Within r2SCAN+rVV10, rhombohedral IrAg6Cl12 (R-3) is found to have a mean Bader atomic volume of silver of 18.6 Å3, a mean Bader atomic volume of iridium of 14.2 Å3 and a mean Bader atomic volume of chlorine of 25.0 Å3.
Ag3PtF7 (Cm) was studied in r²SCAN, where its mean Bader atomic volume of silver equals 18.6 Å3, its mean Bader atomic volume of platinum equals 12.3 Å3 and its mean Bader atomic volume of fluorine equals 13.0 Å3.
Within r2SCAN+U, Rb2CeNb2O7 (Cmcm) is found to have a mean Bader atomic volume of rubidium of 24.5 Å3, a mean Bader atomic volume of cerium of 17.3 Å3, a mean Bader atomic volume of niobium of 9.5 Å3 and a mean Bader atomic volume of oxygen of 13.7 Å3.
Within r²SCAN, monoclinic Zr2MnLi3Se6 (C2/m) is found to have a mean Bader atomic volume of lithium of 3.9 Å3, a mean Bader atomic volume of manganese of 12.4 Å3, a mean Bader atomic volume of zirconium of 13.8 Å3 and a mean Bader atomic volume of selenium of 32.3 Å3.
monoclinic La6Ge2SiTe3 (C2/m) was studied in r2SCAN+rVV10, where its mean Bader atomic volume of lanthanum equals 24.3 Å3, its mean Bader atomic volume of germanium equals 37.9 Å3, its mean Bader atomic volume of silicon equals 37.8 Å3 and its mean Bader atomic volume of tellurium equals 43.6 Å3.
Within r2SCAN+rVV10, Ni2SnTe2 (P63/mmc) is found to have a mean Bader atomic volume of nickel of 13.3 Å3, a mean Bader atomic volume of tin of 18.7 Å3 and a mean Bader atomic volume of tellurium of 29.0 Å3.
Within r2SCAN+rVV10, rhombohedral SbAs (R3m) is found to have a mean Bader atomic volume of antimony of 26.4 Å3 and a mean Bader atomic volume of arsenic of 25.3 Å3.
Within r²SCAN, monoclinic Sn4Cu2La3 (C2/m) is found to have a mean Bader atomic volume of lanthanum of 24.4 Å3, a mean Bader atomic volume of copper of 18.0 Å3 and a mean Bader atomic volume of tin of 31.1 Å3.
tetragonal Y4Ca (I4/m) was studied in r²SCAN, where its mean Bader atomic volume of calcium equals 18.3 Å3 and its mean Bader atomic volume of yttrium equals 38.6 Å3.
Ba3CaZn4 (P4/mmm) was studied in r²SCAN, where its mean Bader atomic volume of barium equals 31.1 Å3, its mean Bader atomic volume of calcium equals 16.1 Å3 and its mean Bader atomic volume of zinc equals 35.3 Å3.
Within r²SCAN, Rb2Cd3ZnF12 (R-3m) is found to have a mean Bader atomic volume of rubidium of 30.3 Å3, a mean Bader atomic volume of cadmium of 13.7 Å3, a mean Bader atomic volume of zinc of 7.3 Å3 and a mean Bader atomic volume of fluorine of 16.3 Å3.
Within r²SCAN, cubic Ir4Mg8B (Fd-3m) is found to have a mean Bader atomic volume of magnesium of 6.7 Å3, a mean Bader atomic volume of iridium of 41.1 Å3 and a mean Bader atomic volume of boron of 6.7 Å3.
Within r²SCAN, monoclinic LiAgN2O6 (C2/c) is found to have a mean Bader atomic volume of lithium of 3.7 Å3, a mean Bader atomic volume of silver of 18.3 Å3, a mean Bader atomic volume of nitrogen of 5.7 Å3 and a mean Bader atomic volume of oxygen of 13.8 Å3.
Within r²SCAN, cubic InPtY4 (F-43m) is found to have a mean Bader atomic volume of yttrium of 21.3 Å3, a mean Bader atomic volume of platinum of 38.4 Å3 and a mean Bader atomic volume of indium of 38.3 Å3.
Within r²SCAN, CaYCu2 (Amm2) is found to have a mean Bader atomic volume of calcium of 14.9 Å3, a mean Bader atomic volume of yttrium of 19.7 Å3 and a mean Bader atomic volume of copper of 27.5 Å3.
Within r2SCAN+U, triclinic CoLa8BaSi6O26 (P1) is found to have a mean Bader atomic volume of barium of 21.4 Å3, a mean Bader atomic volume of lanthanum of 18.4 Å3, a mean Bader atomic volume of cobalt of 10.6 Å3, a mean Bader atomic volume of silicon of 2.8 Å3 and a mean Bader atomic volume of oxygen of 14.8 Å3.
Within r2SCAN+rVV10, CH3OSCl (P21/c) is found to have a mean Bader atomic volume of carbon of 11.0 Å3, a mean Bader atomic volume of hydrogen of 5.7 Å3, a mean Bader atomic volume of oxygen of 17.6 Å3, a mean Bader atomic volume of sulfur of 14.9 Å3 and a mean Bader atomic volume of chlorine of 30.8 Å3.
monoclinic C7H10F6O4 (C2/c) was studied in r2SCAN+rVV10, where its mean Bader atomic volume of carbon equals 5.7 Å3, its mean Bader atomic volume of hydrogen equals 5.4 Å3, its mean Bader atomic volume of oxygen equals 14.1 Å3 and its mean Bader atomic volume of fluorine equals 14.5 Å3.
Within r²SCAN, tetragonal Ga2PtRu (P4/mmm) is found to have a mean Bader atomic volume of ruthenium of 16.3 Å3, a mean Bader atomic volume of platinum of 18.5 Å3 and a mean Bader atomic volume of gallium of 10.6 Å3.
Within r2SCAN+U, trigonal MnCu2SbO4 (P-3m1) is found to have a mean Bader atomic volume of copper of 17.3 Å3, a mean Bader atomic volume of manganese of 9.4 Å3, a mean Bader atomic volume of antimony of 14.9 Å3 and a mean Bader atomic volume of oxygen of 13.0 Å3.
Within r²SCAN, monoclinic Ti3MgLa2Ca2O12 (P21/c) is found to have a mean Bader atomic volume of calcium of 11.5 Å3, a mean Bader atomic volume of lanthanum of 17.4 Å3, a mean Bader atomic volume of magnesium of 4.2 Å3, a mean Bader atomic volume of titanium of 6.8 Å3 and a mean Bader atomic volume of oxygen of 12.6 Å3.
monoclinic FeCaP2O7 (P21/c) was studied in r2SCAN+U, where its mean Bader atomic volume of calcium equals 12.0 Å3, its mean Bader atomic volume of iron equals 10.1 Å3, its mean Bader atomic volume of phosphorus equals 2.8 Å3 and its mean Bader atomic volume of oxygen equals 14.7 Å3.
monoclinic ThAu2Na2Te4 (C2/m) was studied in r2SCAN+rVV10, where its mean Bader atomic volume of sodium equals 10.4 Å3, its mean Bader atomic volume of gold equals 25.2 Å3, its mean Bader atomic volume of thorium equals 22.7 Å3 and its mean Bader atomic volume of tellurium equals 40.8 Å3.
Within r²SCAN, trigonal HgPbTeO6 (P-31c) is found to have a mean Bader atomic volume of lead of 14.1 Å3, a mean Bader atomic volume of mercury of 18.7 Å3, a mean Bader atomic volume of tellurium of 8.7 Å3 and a mean Bader atomic volume of oxygen of 13.8 Å3.